Calculated properties

crystal, symmetry, case, method, remark, result
Hf2B2O7(100), "Pnma, orthorhombic", against: SiC, "HSE06, as a correction to r²SCAN", -, HSE06 ionization potential 8.14 eV; depth of the HSE06 conduction band minimum below the vacuum level 1.57 eV
TiNiF8(001), "P-42_1m, tetragonal", -, "HSE06, as a correction to r²SCAN+rVV10", -, HSE06 ionization potential 11.42 eV; depth of the HSE06 conduction band minimum below the vacuum level 8.00 eV
Ca2MgMn2C5N10(51-1), "C2/m, monoclinic", against: CdTe, "HSE06, as a correction to r²SCAN", -, HSE06 ionization potential 5.07 eV; depth of the HSE06 conduction band minimum below the vacuum level 0.94 eV
perovskite neodymium scandate(100), -, against: InP, "HSE06, as a correction to r²SCAN", 4f levels left out, HSE06 ionization potential 7.06 eV; depth of the HSE06 conduction band minimum below the vacuum level 0.91 eV
Al4LiFrSb2Te4(001), "I-4m2, tetragonal", -, "HSE06, as a correction to r²SCAN+rVV10", -, HSE06 ionization potential 1.98 eV; depth of the HSE06 conduction band minimum below the vacuum level 0.25 eV
Nb3Ag2O7F3(100), "P2_1, monoclinic", -, "HSE06, as a correction to r²SCAN", -, HSE06 ionization potential 9.51 eV; depth of the HSE06 conduction band minimum below the vacuum level 5.89 eV
In2ScNa3S6(131), "C2/m, monoclinic", against: water, "HSE06, as a correction to r²SCAN", -, HSE06 ionization potential 6.04 eV; depth of the HSE06 conduction band minimum below the vacuum level 3.16 eV
ZnLi2GeSe2S2(010), "Pmn2_1, orthorhombic", against: water, "HSE06, as a correction to r²SCAN+rVV10", -, HSE06 ionization potential 6.25 eV; depth of the HSE06 conduction band minimum below the vacuum level 3.19 eV
HgLi2Cl4(100), "Fd-3m, cubic", -, "HSE06, as a correction to r²SCAN+rVV10", about 0.5 eV more on a face of like energy, "HSE06 ionization potential 8.18 eV; EA (HSE06, most stable surface) 4.41 eV"
U2ScLiO4Cl8(001), "P-1, triclinic", -, "HSE06, as a correction to r²SCAN+rVV10", -, HSE06 ionization potential 8.71 eV
InBrCl2, P42/mnm, "(101) surface, atoms: as cut", "HSE06, as a correction to r²SCAN+rVV10", -, HSE06 ionization potential 7.03 eV; depth of the HSE06 conduction band minimum below the vacuum level 3.93 eV
MoZn3O6(001), "P-42_1m, tetragonal", -, "HSE06, as a correction to r²SCAN+rVV10", -, "HSE06 ionization potential 10.23 eV; EA (HSE06, most stable surface) 6.99 eV"
MgCsSiTe3(001), "Pbcn, orthorhombic", -, "HSE06, as a correction to r²SCAN+rVV10", edges about 2.3 eV deeper on a face of like energy, "HSE06 ionization potential 3.57 eV; EA (HSE06, most stable surface) 0.85 eV"
Ni2Mg7CaO10(001), "C2/m, monoclinic", against: Si, "HSE06, as a correction to r²SCAN+U+rVV10", -, HSE06 ionization potential 5.02 eV; depth of the HSE06 conduction band minimum below the vacuum level -0.04 eV
wurtzite BeTe, P63mc, "(10-10) surface, against: CdTe", "HSE06, as a correction to r²SCAN+rVV10", -, HSE06 ionization potential 5.56 eV; depth of the HSE06 conduction band minimum below the vacuum level 2.65 eV
HgH3F3O(100), "P2_1/m, monoclinic", -, "HSE06, as a correction to r²SCAN+rVV10", -, "HSE06 ionization potential 9.62 eV; EA (HSE06, most stable surface) 5.05 eV"
CuLi2Cs3Te3(001), "Cmme, orthorhombic", -, "HSE06, as a correction to r²SCAN+rVV10", the crystal distorts in a learned potential, "HSE06 ionization potential 2.83 eV; EA (HSE06, most stable surface) 0.05 eV"
Rb3Mg2ZnAs3, Cmme, (001) surface, "HSE06, as a correction to r²SCAN+rVV10", -, "HSE06 ionization potential 1.67 eV; EA (HSE06, most stable surface) -0.13 eV"
CsKAgNbS4, C2/c, "(010) surface, against: InP", "HSE06, as a correction to r²SCAN+rVV10", -, HSE06 ionization potential 4.99 eV; depth of the HSE06 conduction band minimum below the vacuum level 1.85 eV
ordered Sn0.75Ge0.25S2(0001), "P-3m1, trigonal", -, "HSE06, as a correction to r²SCAN+rVV10", -, HSE06 ionization potential 7.24 eV; depth of the HSE06 conduction band minimum below the vacuum level 5.28 eV
K7BaSbTe3, Immm, (101) surface, "HSE06, as a correction to r²SCAN+rVV10", -, HSE06 ionization potential 2.71 eV; depth of the HSE06 conduction band minimum below the vacuum level 1.10 eV